Calculated properties

Crystal & Case & Theory & Remark & Segregation energy averaged over the solute atoms (from the most favourable site in bulk NiAl, negative for binding) [eV] \\
\hline
F-decorated 52.2° Σ75 (3 $\bar{4}$ 0)/(2 $\bar{1}$1 10) asymmetric GB of CsCl-structured NiAl & lowest arrangement found, 3.25 solute atoms per nm² & r²SCAN & not checked against measurements; the solute changed the boundary's structure; a lower structure may exist & -3.49 \\